Relaxed structures from a DFT study of interstitial H near the interface of SiO2 on Si(001)

They can include metastable forms and reference structures, such as a clean host or a free molecule. Learned potentials proposed many of the starting structures, and made any amorphous part.

A periodic cell (H13O172Si332, charge -1), relaxed in HSE06:
517
Lattice="12.1738 12.1738 0 -12.1738 12.1738 0 -0.3008 0.1299 29.8115" pbc="T T T"
O 0.972 8.331 0.033
O 0.97 20.505 0.033
O 5.983 6.083 0.133
Si -2.801 11.265 0.131
Si 9.371 11.265 0.132
O 5.982 18.257 0.131
O -8.348 13.551 0.251
O 3.825 13.55 0.252
Si 2.466 8.955 0.421
Si 2.465 21.129 0.418
O -1.738 10.12 0.514
O -1.738 22.294 0.516
Si -9.901 13.099 0.569
Si 2.272 13.099 0.57
Si 4.491 17.736 0.647
Si 4.493 5.561 0.651
Si -4.706 6.627 0.698
Si -0.445 7.687 0.657
Si -5.042 10.573 0.656
Si 7.131 10.572 0.657
Si -6.87 14.09 0.722
Si 5.303 14.091 0.724
Si -4.705 18.801 0.698
Si -0.446 19.862 0.657
Si -0.261 3.914 0.77
Si -0.26 16.088 0.77
Si -2.607 3.299 0.931
Si -2.606 15.473 0.929
O -2.305 12.509 1.017
O 9.867 12.509 1.018
Si -9.843 10.983 1.704
Si 2.331 10.983 1.706
Si 3.525 7.345 1.839
Si 3.524 19.519 1.837
Si -1.257 9.441 1.947
Si -1.257 21.615 1.949
Si 1.123 2.436 1.975
Si -0.068 5.878 2.008
Si -4.962 8.597 1.957
Si 7.213 8.597 1.958
Si -6.051 12.253 1.952
Si 6.123 12.253 1.953
Si 1.124 14.61 1.975
Si -0.068 18.053 2.008
Si -3.755 4.979 2.064
Si -7.345 15.915 2.079
Si 4.827 15.916 2.078
Si -3.754 17.152 2.064
Si -2.51 13.577 2.24
Si 9.664 13.577 2.242
Si 0.526 10.416 3.188
Si -7.993 11.56 3.166
Si 4.182 11.56 3.167
Si 0.526 22.591 3.188
Si 2.929 3.144 3.331
Si 1.773 6.645 3.276
Si -6.844 8.013 3.256
Si 5.331 8.013 3.257
Si 2.929 15.319 3.332
Si 1.773 18.82 3.276
Si -1.919 5.561 3.41
Si -3.126 9.096 3.352
Si 9.048 9.097 3.353
Si -5.528 16.462 3.426
Si 6.645 16.462 3.426
Si -1.919 17.736 3.41
Si -0.585 1.78 3.466
Si -4.362 12.864 3.457
Si 7.812 12.864 3.459
Si -0.586 13.955 3.466
Si 1.133 8.549 4.561
Si -7.418 9.804 4.646
Si 4.758 9.805 4.647
Si -8.623 13.397 4.575
Si 3.553 13.398 4.575
Si 1.134 20.724 4.562
Si -1.292 3.679 4.705
Si 2.37 4.919 4.736
Si -6.179 6.182 4.656
Si 5.996 6.182 4.655
Si -3.726 10.962 4.688
Si 8.448 10.963 4.69
Si -0.044 12.11 4.74
Si -1.292 15.854 4.705
Si 2.371 17.095 4.737
Si -0.044 24.283 4.742
Si -2.516 7.348 4.781
Si -4.965 14.66 4.803
Si 7.208 14.66 4.803
Si -2.515 19.522 4.781
Si 4.206 5.531 6.049
Si -0.645 7.972 6.035
Si 2.935 9.157 5.987
Si -5.575 10.368 6.024
Si 6.599 10.369 6.027
Si -10.388 12.785 6.03
Si 1.785 12.786 6.028
Si -6.838 14.01 6.031
Si 5.336 14.01 6.033
Si -0.644 20.149 6.035
Si 2.936 21.331 5.99
Si -3.104 3.074 6.09
Si 0.525 4.305 6.057
Si -4.37 6.737 6.072
Si -1.908 11.557 6.061
Si 10.266 11.557 6.064
Si -3.104 15.25 6.089
Si 0.525 16.483 6.057
Si 4.206 17.705 6.053
Si -4.37 18.913 6.072
Si 1.144 2.455 7.377
Si -3.741 4.903 7.421
Si -0.071 6.133 7.4
Si 3.57 7.353 7.386
Si -4.968 8.559 7.42
Si 7.208 8.561 7.421
Si -1.292 9.756 7.429
Si -9.814 10.967 7.392
Si 2.36 10.968 7.388
Si -6.186 12.195 7.384
Si 5.99 12.197 7.389
Si -2.502 13.405 7.404
Si 9.671 13.405 7.409
Si 1.145 14.631 7.374
Si -7.395 15.851 7.387
Si 4.781 15.851 7.391
Si -3.741 17.08 7.421
Si -0.07 18.311 7.4
Si 3.57 19.528 7.391
Si -1.29 21.931 7.432
Si -4.35 12.812 8.736
Si 7.826 12.812 8.744
Si -0.678 14.033 8.746
Si -9.215 15.252 8.743
Si 2.958 15.253 8.743
Si -0.678 1.856 8.752
Si -1.901 5.517 8.756
Si 1.755 6.725 8.751
Si -6.783 7.937 8.777
Si 5.39 7.937 8.772
Si -3.129 9.142 8.778
Si 0.533 10.396 8.763
Si -7.998 11.574 8.752
Si 4.173 11.575 8.752
Si -5.572 16.446 8.76
Si 6.606 16.442 8.765
Si -1.901 17.7 8.756
Si 1.753 18.903 8.757
Si -3.129 21.32 8.782
Si 0.533 22.571 8.769
Si -1.279 3.688 10.115
Si 2.372 4.898 10.111
Si -2.537 7.3 10.137
Si 1.122 8.548 10.091
Si -7.39 9.766 10.12
Si 4.785 9.765 10.115
Si -3.738 10.996 10.1
Si 8.44 10.998 10.109
Si -12.251 12.227 10.126
Si -0.076 12.229 10.118
Si -8.612 13.419 10.092
Si 3.562 13.421 10.093
Si -4.941 14.632 10.111
Si 7.237 14.631 10.123
Si -1.275 15.868 10.106
Si 2.373 17.073 10.112
Si -6.185 18.265 10.133
Si 5.99 18.263 10.135
Si -2.534 19.481 10.143
Si 1.122 20.724 10.101
Si 2.947 9.136 11.436
Si -6.782 14.02 11.442
Si 5.39 14.016 11.447
Si 2.947 21.316 11.447
Si -3.107 3.089 11.481
Si 0.571 4.27 11.471
Si 4.17 5.492 11.515
Si -4.355 6.666 11.51
Si -0.695 7.922 11.453
Si -5.563 10.395 11.46
Si 6.607 10.395 11.457
Si -1.916 11.626 11.454
Si 10.259 11.626 11.471
Si -10.425 12.835 11.48
Si 1.744 12.837 11.479
Si -3.113 15.277 11.46
Si 0.567 16.451 11.47
Si 4.17 17.666 11.516
Si -4.361 18.853 11.508
Si -0.698 20.112 11.468
Si -0.039 6.096 12.801
Si 3.529 7.345 12.844
Si -4.985 8.542 12.777
Si 7.192 8.553 12.782
Si -1.344 9.762 12.76
Si -9.855 10.962 12.77
Si 2.33 10.96 12.757
Si -6.179 12.224 12.821
Si 6.004 12.222 12.822
Si -2.496 13.473 12.815
Si 9.682 13.462 12.848
Si -7.369 15.81 12.845
Si 4.804 15.81 12.845
Si -0.034 18.278 12.801
Si 3.535 19.518 12.845
Si -1.344 21.944 12.789
Si 1.18 2.477 12.888
Si -3.728 4.854 12.923
Si 1.185 14.659 12.888
Si -3.73 17.035 12.911
Si 5.37 7.981 14.147
Si -3.186 9.19 14.108
Si 8.974 9.207 14.13
Si 0.5 10.319 14.076
Si -8.036 11.554 14.116
Si 4.14 11.553 14.11
Si 0.499 22.516 14.111
Si -0.657 1.874 14.225
Si -1.811 5.495 14.187
Si 1.734 6.691 14.235
Si -6.794 7.971 14.155
Si -4.347 12.925 14.152
Si 7.827 12.886 14.175
Si -0.681 14.076 14.204
Si -1.822 17.686 14.171
Si 1.738 18.876 14.237
Si -9.125 15.18 14.277
Si 3.047 15.187 14.284
Si -5.598 16.397 14.273
Si 6.575 16.378 14.28
Si -2.459 7.39 15.42
Si -3.804 11.065 15.415
Si -0.1 12.148 15.402
Si -2.451 19.577 15.409
Si -6.189 6.151 15.476
Si 1.052 8.539 15.543
Si -7.401 9.78 15.523
Si 4.767 9.786 15.526
Si 8.396 11.06 15.477
Si -6.2 18.342 15.473
Si 1.047 20.715 15.543
Si -0.133 24.312 15.467
Si -1.253 3.682 15.626
Si 2.495 4.887 15.589
Si -8.586 13.267 15.618
Si 3.593 13.269 15.611
Si -1.251 15.892 15.622
Si 2.498 17.073 15.591
Si 7.159 14.544 15.739
Si -5.026 14.565 15.745
H 9.731 13.233 16.541
Si -4.219 6.55 16.645
Si -4.228 18.777 16.623
Si -5.733 10.917 16.748
Si 6.437 10.922 16.746
Si -1.892 11.426 16.701
Si -9.342 9.345 16.795
Si 2.833 9.352 16.799
Si 10.192 11.693 16.833
Si -10.402 12.261 16.792
Si 1.777 12.272 16.786
Si -0.95 20.707 16.84
Si -3.266 3.489 16.878
Si 0.673 4.305 16.912
Si -0.925 8.45 16.861
Si -3.286 15.743 16.873
Si 0.676 16.511 16.92
Si 4.302 5.571 16.992
Si -6.639 13.209 16.986
Si 5.535 13.206 16.983
Si 4.309 17.743 16.995
O -3.862 5.025 17.092
O -3.889 17.248 17.105
O -1.453 22.196 17.055
O -1.439 9.946 17.228
O -9.827 10.814 17.303
O 2.317 10.816 17.304
O 0.395 5.754 17.603
O 0.38 17.958 17.599
H -7.382 16.52 17.692
H 4.788 16.516 17.697
O -4.323 7.587 17.905
H -2.136 12.306 17.874
O -4.334 19.813 17.879
O 3.086 8.421 18.139
O -5.277 10.131 18.13
O 3.09 20.59 18.136
O 1.059 3.328 18.162
O 6.831 10.155 18.158
O -10.866 12.918 18.209
O 1.265 12.943 18.178
O 1.052 15.527 18.168
H 10.104 11.935 18.297
O -0.852 20.06 18.346
O -2.959 3.106 18.442
O -0.823 7.835 18.37
O -2.944 15.308 18.416
Si 4.15 7.293 18.636
Si 4.156 19.469 18.633
Si -0.473 6.338 18.828
Si -5.133 8.658 18.788
Si 7.022 8.682 18.791
Si -0.491 18.57 18.81
Si 1.595 2.084 19.034
O -1.816 5.476 18.988
O 5.546 8.047 18.963
O -6.624 8.063 18.953
Si 1.586 14.27 19.022
O -1.821 17.682 18.988
Si -7.569 13.511 19.199
Si 4.6 13.502 19.19
O -8.969 14.369 19.246
O 3.195 14.357 19.225
Si -2.511 4.153 19.591
Si -2.505 16.352 19.583
O -7.854 12.023 19.819
O 4.3 12.018 19.817
O 3.717 6.712 20.118
O 0.388 18.56 20.149
O 3.726 18.889 20.114
O 0.398 6.332 20.169
O -4.329 8.829 20.177
O 7.833 8.835 20.179
O -6.541 14.29 20.183
O 5.62 14.28 20.183
O 0.783 1.984 20.434
O 0.778 14.157 20.424
O -3.767 16.821 20.448
O -1.412 3.424 20.488
O -3.763 4.647 20.458
O -1.409 15.606 20.47
H -10.045 11.006 20.61
H 2.113 11.011 20.62
O -6.097 17.908 20.805
O 6.084 17.915 20.8
H 2.4 7.955 21.053
O -3.449 11.147 21.131
O 8.719 11.148 21.146
Si -8.715 11.397 21.066
Si 3.447 11.397 21.07
O -1.591 13.061 21.123
O -4.178 13.636 21.095
O 7.993 13.638 21.099
H 2.395 20.16 21.058
Si -0.637 2.205 21.17
O 10.588 13.058 21.15
Si -0.642 14.384 21.157
Si 4.701 6.36 21.377
Si 4.706 18.536 21.373
Si -4.908 4.923 21.53
Si -4.05 9.696 21.51
Si 8.114 9.698 21.514
Si -5.628 14.199 21.51
Si 6.54 14.196 21.506
Si -4.906 17.099 21.529
Si 0.534 6.958 21.643
Si 0.53 19.152 21.636
O 1.706 8.06 21.71
O -7.963 10.114 21.702
O 4.195 10.112 21.706
Si -3.058 12.616 21.652
Si 9.113 12.617 21.658
O 1.711 20.243 21.727
O -0.849 7.664 22.058
O -5.455 15.69 22.106
O 6.704 15.69 22.099
O -0.854 19.852 22.059
O -7.133 7.702 22.199
O 5.034 7.702 22.199
O -8.83 12.531 22.22
O 3.338 12.532 22.223
O 4.004 5.238 22.304
O -5.45 9.805 22.296
O 6.711 9.809 22.296
O 4.01 17.408 22.293
O -2.982 9.026 22.497
O -3.002 21.191 22.505
O 0.797 5.705 22.631
Si -6.936 9.256 22.588
Si 5.228 9.257 22.589
O -6.32 13.259 22.643
O 5.849 13.259 22.643
O 0.786 17.884 22.61
O -0.392 2.661 22.705
O -0.404 14.833 22.693
O -4.413 5.812 22.791
O -4.409 17.994 22.784
O -2.204 4.574 23.207
Si -1.792 8.237 23.216
Si -7.843 13.318 23.217
Si 4.328 13.319 23.218
O -8.28 14.865 23.181
O 3.887 14.865 23.183
O -2.212 16.745 23.203
Si -1.8 20.416 23.218
O -3.122 12.705 23.269
O 9.039 12.709 23.277
Si 3.878 4.242 23.57
Si 3.878 16.418 23.562
Si -1.163 3.515 23.839
Si -1.167 15.689 23.832
Si -3.221 5.642 23.868
Si -3.222 17.819 23.866
O -2.447 7.037 24.09
Si 1.079 17.504 24.142
O -2.442 19.209 24.093
Si 1.084 5.322 24.161
O -0.912 9.151 24.228
O -7.167 9.422 24.191
O 4.999 9.421 24.193
O -0.921 21.333 24.229
O 2.462 4.52 24.278
O 2.461 16.708 24.262
O -0.862 12.418 24.481
O 11.304 12.42 24.482
Si -2.312 13.113 24.595
Si 9.855 13.116 24.598
O -2.059 2.527 24.747
O -0.08 4.335 24.714
O -7.934 12.639 24.693
O 4.241 12.64 24.694
O -2.056 14.699 24.743
O -0.079 16.51 24.697
O -7.13 16.703 24.661
O 5.043 16.705 24.655
O 1.152 6.673 25.025
O -10.477 12.002 24.98
O 1.701 11.997 24.982
O 1.14 18.854 25.01
O 4.804 7.059 25.16
O 4.803 19.234 25.159
O -3.761 5.111 25.287
O -3.767 17.286 25.282
Si -6.737 8.513 25.463
Si 5.435 8.513 25.464
O -5.115 8.505 25.634
O 7.058 8.507 25.634
Si -11.951 12.158 25.626
Si 0.227 12.154 25.627
Si -0.997 9.371 25.837
Si -9.088 12.284 25.771
Si 3.09 12.284 25.774
Si -1 21.549 25.839
Si 4.948 5.615 25.856
O -3.098 12.63 25.9
O 9.073 12.634 25.905
Si 4.948 17.788 25.852
O -2.583 9.415 26.122
O -2.585 21.59 26.129
O -0.244 10.742 26.301
O -0.246 22.919 26.302
Si 1.129 7.375 26.474
O 2.262 8.527 26.515
Si 1.126 19.549 26.463
O 2.263 20.697 26.506
O 0.322 1.306 26.598
O -0.301 8.13 26.628
Si -4.098 9.271 26.643
Si 8.072 9.273 26.645
O 0.324 13.476 26.598
O -0.301 20.306 26.625
O -8.872 11.011 26.737
O 3.308 11.012 26.742
O -9.261 13.57 26.748
O -5.889 17.906 26.74
O 6.285 17.904 26.736
Si -4.416 5.076 26.754
O 3.689 5.223 26.768
O -4.699 10.765 26.829
O 7.471 10.765 26.831
O 2.915 13.569 26.75
Si -4.416 17.252 26.753
O 3.689 17.392 26.762
O -7.363 8.992 26.881
O 4.812 8.99 26.884
Si -3.875 12.106 27.193
Si 8.296 12.107 27.197
O -4.704 15.736 27.211
O 7.468 15.735 27.213
Si -8.858 9.486 27.261
Si 3.319 9.487 27.267
Si -10.609 14.1 27.48
Si 1.566 14.098 27.481
O 1.757 3.547 27.637
O 1.402 6.203 27.578
O 1.756 15.719 27.636
O 1.4 18.374 27.564
Si 2.49 5.003 27.815
O -3.452 5.891 27.773
O -4.875 13.223 27.77
O 7.296 13.222 27.776
Si 2.489 17.176 27.809
O -3.45 18.067 27.77
O -4.006 8.482 28.047
O -4.012 20.655 28.048
O -2.839 11.733 28.376
O 9.332 11.732 28.378
Si -4.875 14.698 28.427
Si 7.297 14.697 28.429
Si -3.437 7.161 28.81
O -9.167 9.389 28.849
Si -3.438 19.335 28.809
O 3.012 9.391 28.855
O -10.886 13.39 28.91
O 1.287 13.39 28.911
H -0.168 4.276 29.17
H -6.132 10.488 29.227
H 6.042 10.488 29.228
H -0.166 16.451 29.17
O 3.174 5.174 29.275
O -1.911 7.431 29.348
O -6.269 14.767 29.263
O 5.903 14.769 29.266
O 3.171 17.353 29.269
O -1.912 19.606 29.348
O -3.611 14.997 29.377
O 8.562 14.996 29.38
